- TiN (110)/ML PtSe₂ junction: r2SCAN+rVV10 with HSE06 band edges (remark: the sheet didn't stay whole; this method failed a lab check: a barrier's change between two contacts, against spectra) electron barrier 0.801 eV, hole barrier 0.94 eV
- Al (100)/ML GaTe junction: r2SCAN+rVV10 with HSE06 band edges (remark: this method failed a lab check: a barrier's change between two contacts, against spectra) electron barrier 0.776 eV, hole barrier 1.347 eV
- La on AlGaAs2(001): r2SCAN with HSE06 band edges (remark: this method failed a lab check: a barrier's change between two contacts on one III–V crystal; this method failed a lab check: a barrier's change between two nitrides or other such compounds on Si or Ge) electron barrier 0.34 eV, hole barrier 1.40 eV
- cubic LuPd (100)/orthorhombic Ba₅Sb₄ (001): r2SCAN+rVV10 with HSE06 band edges (remark: this method failed a lab check: a barrier's change between two metals on one substrate) electron barrier 0.42 eV, hole barrier 0.30 eV